Computed values

ordered W0.25Mo0.75Se0.5Te1.5, sheet by r2SCAN -> average DOS within approximately ±0.4 eV of the Fermi level 0.248 states/eV per atom